Q: What does r2SCAN+rVV10 give for CsRbC$_2$O$_4$(001) surface in P2$_1$/c, No. 14?
A: The surface energy is 0.30 J/m2.

Task: estimate the r²SCAN result for Y2UN3 in Immm.
Answer: bulk modulus 170 GPa